Within r2SCAN, hexagonal Zr<sub>3</sub>PtPd<sub>2</sub>Al<sub>3</sub>(10-10) surface (space group P-62m, #189) (slab thickness = 17.9 Å) is found to have an average nearest-neighbor distance of 2.650 Å, a film thickness (nucleus to nucleus) of 16.33 Å and a shortest interatomic distance of 2.557 Å. orthorhombic KLiCu<sub>2</sub>Cl<sub>4</sub>(001) surface (space group I222, #23) (slab thickness = 12.0 Å) was studied in HSE06, where its average nearest-neighbor distance equals 2.324 Å, its film thickness (nucleus to nucleus) equals 11.00 Å and its shortest interatomic distance equals 2.134 Å. orthorhombic ScGe<sub>3</sub>(001) surface (space group Cmcm, #63) (slab thickness = 3.8 Å) was studied in r2SCAN, where its average nearest-neighbor distance equals 2.607 Å, its film thickness (nucleus to nucleus) equals 2.135 Å and its shortest interatomic distance equals 2.542 Å. Within r2SCAN, tetragonal Ca<sub>4</sub>Zn<sub>3</sub>In(100) surface (space group I4/mmm, #139) (slab thickness = 7.8 Å) is found to have an average nearest-neighbor distance of 3.137 Å, a film thickness (nucleus to nucleus) of 5.501 Å and a shortest interatomic distance of 3.026 Å. Within r2SCAN, tetragonal Ta<sub>3</sub>Ru<sub>2</sub>Al(110) surface (space group P4/mmm, #123) (slab thickness = 4.2 Å) is found to have an average nearest-neighbor distance of 2.600 Å, a film thickness (nucleus to nucleus) of 2.299 Å and a shortest interatomic distance of 2.559 Å. The (11-20) surface of InAl3Sb4 (space group R3m) (6.6 Å film) was studied in HSE06, where its average nearest-neighbor distance equals 2.681 Å, its film thickness (nucleus to nucleus) equals 5.226 Å and its shortest interatomic distance equals 2.643 Å. A (010) film of CdGeN2 (about 14 Å thick (on the ordered crystal's own axes), with Zn for the outermost Cd) was studied in PBEsol, where its average nearest-neighbor distance equals 1.915 Å, its height difference Δz between the highest and lowest atoms equals 12.39 Å and its distance from a substituted site to the nearest host atom in the film equals 1.909 Å. The (010) surface of Ag2TeS2Se (space group Cmc21) (4.2 Å film) was studied in HSE06, where its average nearest-neighbor distance equals 2.417 Å, its film thickness (nucleus to nucleus) equals 2.200 Å and its shortest interatomic distance equals 2.353 Å. trigonal PtSbSe(11-20) surface (space group P3m1, #156) (slab thickness = 11.7 Å) was studied in r2SCAN, where its average nearest-neighbor distance equals 2.546 Å, its film thickness (nucleus to nucleus) equals 10.82 Å and its shortest interatomic distance equals 2.424 Å. Within PBEsol, a (100) thin film of Hf<sub>4</sub>Se (~8 Å thick, outermost Hf replaced by Ti) is found to have an average nearest-neighbor distance of 2.866 Å, a height difference Δz between the highest and lowest atoms of 5.845 Å and a distance from a substituted site to the nearest host atom in the film of 2.856 Å. Within PBEsol, the (010) surface of Ge3SSeTe (space group Cm) (7.9 Å film) is found to have an average nearest-neighbor distance of 2.543 Å, a film thickness (nucleus to nucleus) of 6.366 Å and a shortest interatomic distance of 2.410 Å. Within r2SCAN, the (11-20) surface of V2Ru3Ge2 (space group R3m) (6.2 Å film) is found to have an average nearest-neighbor distance of 2.465 Å, a film thickness (nucleus to nucleus) of 4.544 Å and a shortest interatomic distance of 2.410 Å. Within r2SCAN, monoclinic Ba<sub>2</sub>Zn<sub>2</sub>PAsO(010) surface (space group Cm, #8) (slab thickness = 4.0 Å) is found to have an average nearest-neighbor distance of 2.235 Å, a film thickness (nucleus to nucleus) of 2.240 Å and a shortest interatomic distance of 1.969 Å. Within HSE06, tetragonal Cs<sub>2</sub>CaI<sub>4</sub>(100) surface (space group I4/mmm, #139) (slab thickness = 15.1 Å) is found to have an average nearest-neighbor distance of 3.306 Å, a film thickness (nucleus to nucleus) of 12.97 Å and a shortest interatomic distance of 3.033 Å. Within r2SCAN, trigonal TlCdAsBr<sub>6</sub>(11-20) surface (space group P312, #149) (slab thickness = 10.4 Å) is found to have an average nearest-neighbor distance of 2.597 Å, a film thickness (nucleus to nucleus) of 12.06 Å and a shortest interatomic distance of 2.355 Å. monoclinic GaAl<sub>2</sub>PSb<sub>2</sub>(010) surface (space group Cm, #8) (slab thickness = 6.3 Å) was studied in HSE06, where its average nearest-neighbor distance equals 2.454 Å, its film thickness (nucleus to nucleus) equals 4.811 Å and its shortest interatomic distance equals 2.320 Å.